DFT results

V6AlSn [Pm-3], Ga substituting for Al, 1 in 4; r2SCAN (remark: doubtful: the cells may be in different spin or electronic states, so their differences needn't come from the stated change); substitution energy: -0.47 eV
Sb3 Te2 [#166]; SCAN+rVV10 (remark: doubtful: it includes the strain energy of another functional's geometry); energy of formation: -0.01 eV/atom
Cu2 Ge2 Np1 [#139], (100) slab, 4.0 Å thick film; r2SCAN; work function: 4.18 eV
ordered In0.75Ga0.25Se0.25S0.75 [#6], Pb dopant on an In site (next to 1 In and 3 S), 1 out of 12; r2SCAN; net spin moment of the cell: 1 μB; largest spin moment on one atom: 0.175 μB
Al2B4N5P [R3], sheet, 1 layer; GW (G₀W₀@r2SCAN); calculated band gap: 3.85 eV
ordered Cu2Zn0.5Cd0.5AlTe4 [#38]; PBEsol; energy of formation: -0.21 eV/atom
Cu4 P2 Y1 [#136], (001) slab, 9.4 Å thick film; HSE06; work function: 3.79 eV
F1 I2 La1 [#194]; HSE06+D3; volume: 31.9 Å³/atom